DFT results

According to r²SCAN, LaTa4O12 (lanthanum tantalum oxide) [Im-3m] (remark: with most of the surface rearranged) has an elongation of the equilibrium crystal shape of 1, a flatness of the equilibrium crystal habit of 1, a surface energy weighted by Wulff facet area fractions of 1.02 J/m^2, a formation energy of a 5 nm nanoparticle of -2.955 eV per atom and an equilibrium crystal shape (ECS) sphericity Ψ of 0.92.
According to PBEsol, Rh3In5AlTe (rhodium indium aluminum telluride) [Fmm2] has a mean atomic volume of 19.8 A^3/atom.
According to r²SCAN, the hexagonal V2N (10-11) surface has an E_vac − EF of 3.38 eV.
At the r²SCAN level, intermetallic Ti2TcBe [P4/mmm] shows a D_calc of 6.04 g cm⁻³, an energy above the convex hull of competing phases of 20 meV/atom, a cohesive energy per atom of 5.24 eV per atom and a density of states at the Fermi level of 0.66 per eV per atom.
At the r²SCAN level, Zr4AsN3 [P63/mmc] shows a mean atomic volume of 13.9 A^3/atom.
According to r2SCAN+rVV10, intermetallic TbMgRhIn3 [Pmma] has a D_calc of 8.17 g cm⁻³, an energy above the convex hull of competing phases of -23 meV/atom and a density of states at the Fermi level of 0.31 per eV per atom.
According to G₀W₀@r2SCAN, Ga5InO8F2 [C2/m] (atoms: as cut) has a computed fundamental band gap from G₀W₀ of 4.43 eV.
According to r²SCAN, intermetallic MnIr5 [P2/m] has a current spin polarization P (majority minus minority) of 0.00 %, a lowest Drude plasma frequency in any crystal direction of 3.66 eV, a highest Drude plasma frequency along any direction of 6.50 eV, a ρλ figure of merit of 8.4 10⁻¹⁶ Ω m², a ρλ figure of merit along the optimum axis of 6.4 10⁻¹⁶ Ω m² and a (ρλ)_max (worst axis) of 15.6 10⁻¹⁶ Ω m².
According to r2SCAN+rVV10, CsTa4Te8 [P-6m2] has a bulk modulus B0 of 24 GPa.
According to r2SCAN+rVV10, RbCuO4H4 [Amm2] has an E_f of -1.11 eV per atom.
According to r²SCAN, the (210) surface of Ba3Sc2W2O12 [Pn-3m] (remark: perhaps lowered by a distortion) has a γ_surf of 1.27 J/m^2.
According to r²SCAN, intermetallic ZrW3Zn [P4/nmm] has a bulk modulus B0 of 188 GPa.
At the r2SCAN+rVV10 level, VSbS3 [R-3] shows a D_calc of 4.03 g cm⁻³, an energy above the convex hull of competing phases of 113 meV/atom and a cohesive energy per atom of 4.08 eV per atom.
According to r²SCAN, Ti2GeO6 [P-1] has an E_f of -2.75 eV per atom.
According to r²SCAN, Cd2TiO4 (cadmium titanium oxide) [Pnma] has an E_f of -2.12 eV per atom.
According to r²SCAN, YbRhGaGe (ytterbium rhodium gallium germanide) [Pnma] has a bulk modulus B0 of 96 GPa.
According to HSE06, stannite InZn2CuS4 has an E_f of -0.80 eV per atom.
According to r2SCAN+D4, the (01-12) surface of Ra2S [P-3m1] has a γ_surf of 0.34 J/m^2.
At the r²SCAN level, the (010) surface of BeSiAsP [Cc] shows an IP of 5.61 eV.
At the HSE06 level, Cs10Ge4Te3 [P-42m] shows a computed electronic band gap of 1.65 eV.
At the r²SCAN level, Tb6Zr6N11 (terbium zirconium nitride) [P-31m] shows a D_calc of 8.53 g cm⁻³, an energy above the convex hull of competing phases of 26 meV/atom and a density of states at the Fermi level of 0.19 per eV per atom.
According to r²SCAN, KCuZrSe3 (potassium copper zirconium selenide) [Cmcm] has an E_f of -1.33 eV per atom.
According to r2SCAN+U, CoGe2O6 [P42/mnm] has a D_calc of 6.09 g cm⁻³ and an energy above the convex hull of competing phases of 63 meV/atom.
According to r²SCAN, HfZr2N4 (hafnium zirconium nitride) [I-42d] has a net magnetization of 0.00 μB per atom.